compound & space group & case & functional & remark & result \\
\hline
wurtzite GaN & P63mc & As on Ga's site, net spin 1 μB at charge +1 and 0 μB at charge 0 & HSE06 hybrid DFT & one charge is never the lowest (negative U); such energies were too low in their lab check & vertical photoionization energy for electron emission from charge state 0 2.11 eV; vertical emission energy for radiative capture of a hole by the defect in charge state 0 1.10 eV \\
gas-phase dissociative electron attachment e⁻ + SiCpH3 → SiCpH2⁻ (rearranged) + H & - & - & CCSD(T)//ωB97X-D3(BJ) & not checked against measurements & thermochemical reaction threshold ΔE(0 K) 2.29 eV \\
NTi2 & P42/mnm & interstitial Pt diffusion & PBEsol on r2SCAN geometries & not checked against measurements & migration barrier E_m (∥ [001]) 0.58 eV; migration energy for three-dimensional diffusion 2.23 eV; solution energy at the highest saddle point, relative to bulk Pt 4.29 eV \\
amorphous InGaZnO4 of low density (4.75 g/cm³) & - & Zn atom (neighbours O at 1.90, 1.99, 2.01 and 2.02 Å; nearest metal In at 2.97 Å; 4.32 Å from the defect) at an O vacancy (charge +1; the missing O was bonded to 1 In and 2 Zn; nearest metals In at 1.9 Å, Zn at 2.4 Å, Zn at 2.7 Å, Ga at 3.2 Å and Ga at 3.4 Å) & LAK on r2SCAN geometries & not checked against measurements; a learned potential made the glass; the isotropic part lacks core polarization; this form is never the stable one in HSE06 & ⁶⁷Zn Fermi contact coupling constant 21.1 MHz; principal ⁶⁷Zn hyperfine coupling constant of smallest magnitude 20.3 MHz; ⁶⁷Zn hyperfine tensor eigenvalue of second-largest magnitude 20.6 MHz; ⁶⁷Zn hyperfine tensor eigenvalue of greatest magnitude 22.4 MHz \\
(43-72) twin boundary of HCP Ru & - & - & r2SCAN meta-GGA & - & shortest Ru–Ru interatomic distance 2.32 Å \\
*CH3C(CH)OH → *CH3C(CH)O + *H on CoSi2(111) (Si-terminated) & - & - & rev-vdW-DF2 & - & breaking O-H bond distance at the TS 1.41 Å; magnitude of the TS imaginary frequency with the slab atoms held fixed 1059 cm⁻¹; q_ads(TS), net Bader charge -0.85 e; ZPVE correction to the forward barrier height -0.20 eV \\
Si(111):F with one F per top Si & - & etch step (*Si)3SiF + FNO(g) → (*Si)2SiF2 + *Si(NO) (FNO breaking the Si-Si back bond), 1.15 nm² surface cell & RPBE//r2SCAN+rVV10 & not checked against measurements & adsorption energy of the reactant in the initial state, negative when bound 0.32 eV \\
RuCp2 adsorbed on Al-terminated RuAl(100) precovered with 14.9 Al per nm² & - & surface cell area 1.61 nm² & optB88-vdW//rev-vdW-DF2 & the same calculation in rev-vdW-DF2 missed its lab check on clean surfaces; the layer is metastable & adsorbate binding energy (negative = attractive) -0.85 eV \\
CH2CHI on Rh(111) & - & - & detailed balance with unit sticking on rev-vdW-DF2 & this method missed its lab check on binding energies; some starts fell apart, so it may be short-lived & common logarithm of the desorption rate coefficient k_des in s⁻¹ at 200 °C -5.0; common logarithm of the desorption rate coefficient k_des in s⁻¹ at 300 °C -1.1; common logarithm of the desorption rate coefficient k_des in s⁻¹ at 400 °C 1.5 \\
a-InGaO (In:Ga = 1:2) & - & O atom (bonded to 1 In and 2 Ga; 3.76 Å from the defect) at an O vacancy (charge 0; the missing O was bonded to 1 In and 2 Ga; nearest metals Ga at 1.6 Å, Ga at 1.8 Å, In at 2.2 Å, Ga at 3.2 Å and Ga at 3.5 Å) & HSE06 on r2SCAN geometries & such values missed their lab check; a learned potential made the glass & ¹⁷O quadrupolar coupling constant C_Q -4.98 MHz \\
H2_ads + F_ads -> HF_ads + H_ads on Al3Ta(110) (Al-terminated) & - & - & RPBE//rev-vdW-DF2 & not checked against measurements & Δ_rE for separately adsorbed species 1.40 eV \\
gas-phase reaction AgCl(PH3) → AgCl + PH3 & - & - & CCSD(T)//PBE0-D3(BJ) & not checked against measurements & enthalpy of bond dissociation at 298 K 133.3 kJ mol⁻¹ \\
AlN(0001) with 3/4 ML NH2 and 1/4 ML NH3 on the top-layer Al atoms & - & reaction N-H* + Hf(NO3)4 → N-Hf(NO3)3* + HNO3, 1.00 nm² supercell & r2SCAN+rVV10 & this method missed its lab check on barriers; a higher saddle may lie on the way; the polar slab has an unscreened field & TS energy relative to separated reactants 0.98 eV \\
Hf2Si & I4/mcm & Si on the Hf site (Si(Hf)) & r2SCAN meta-GGA & - & relaxation volume V_rel calculated with a supercell of 192 lattice sites -5.1 Å³; nearest defect atom–Si distance 2.61 Å; displacement of the Si defect atom from its site center 0.44 Å \\
the reaction CH3CH2OH* → CH2CH2OH* + H* on Mo(110) precovered with 5.3 Br per nm² & - & 1.12 nm² cell & optB88-vdW//rev-vdW-DF2 & the same calculation in rev-vdW-DF2 missed its lab check on clean surfaces' barriers & transition-state destabilization relative to the clean surface, both energies referenced to the gas (positive = less stable) 0.48 eV \\
clean Cu(111) & - & Si atom (in Br3Si; bonded to 3 Br, and to 3 Cu of the surface) of reacted SiBr4 (split into Br3Si (on Cu) and Br (on Cu)), θ = 1.14 nm⁻² & RPBE ΔSCF on r2SCAN+rVV10 geometries & its lab check passed, but had no case like this; other products may be lower & Si 2p3/2 core-level binding energy relative to E_F (calibrated against one experimental peak) 101.27 eV \\